Calculated properties

Ca2Ni3O8 (C2/m, No. 12), (110) surface, slab thickness = 5.0 Å | BEEF-vdW | electron affinity 5.10 eV
CSn2Pb (Pmn21) | DFT-PBEsol | calculated band gap 0.00 eV
Cs4Co2SeS3F2 (Cm, No. 8) | DFT-r2SCAN | energy of mixing from Cs2CoS2F and Cs2CoSe2F in the P-3m1 structure 3.574 meV/atom
Ca5Ir3S9O3 (P-62m) | vdW-DF-cx (remark: doubtful: it includes the strain energy of another functional's geometry) | energy of mixing from Ca5Ir3O12 and Ca5Ir3S12 in the P-62m structure 223.1 meV/atom
MnGa2SbO8 (Cmmm), neutral O vacancy (next to 2 Ga and 1 Sb), 24-atom cell, from the pure elements | DFT-PBEsol | formation energy 1.22 eV
PtPdNi2 (P4/mmm, No. 123), neutral vacancy on the palladium sublattice (VPd), 32-atom host supercell | DFT-r2SCAN | density of states within about 0.4 eV of the Fermi level 1.105 states/eV per atom | spin polarisation near the Fermi level -64.12 % | largest spin moment on one atom 0.924 μB
MoPt2Se5Te (Cm, No. 8) | DFT-HSE06 | calculated band gap 0.49 eV
PdRh3Ni (Cm, No. 8) | DFT-r2SCAN | density of states within about 0.4 eV of the Fermi level 1.574 states/eV per atom | energy of mixing from Rh4Ni and Pd4Ni in the I4/m structure 55.10 meV/atom
LaCrS3 (Pnma, No. 62) | DFT-PBEsol | net magnetic moment 0.60 μB per atom
Zr2MoSi6 (C222, No. 21) | PBEsol+DMFT | calculated band gap 0.00 eV
K4Y2Sb2Se7I (Cm, No. 8), pair in the far arrangement | DFT-r2SCAN | lattice constant a 15.01 Å | lattice constant b 17.08 Å | lattice constant c 9.290 Å | shortest distance between the two I atoms 6.191 Å
HfTiTe4 (Imma, No. 74), (110) surface, slab thickness = 8.3 Å | WC (remark: doubtful: it includes the strain energy of another functional's geometry) | surface energy 0.44 J/m²
MgLa2Al7 (P-4m2), Pb substituting for Al (site 2 of 5), 1 in 28 | DFT-HSE06 | density of states within about 0.4 eV of the Fermi level 0.399 states/eV per atom
Sc2Ag3Ga2 (C2/m, No. 12) | DFT-PBEsol | density of states within about 0.4 eV of the Fermi level 0.548 states/eV per atom
MgY2Te4 (C2/m, No. 12) | rSCAN (remark: doubtful) | mean electron effective mass 0.48 electron masses
Sr2TaNbN2O4 (I4, No. 79) | MS-B86bl (remark: doubtful) | hole mass (harmonic mean over directions) 0.592 m_e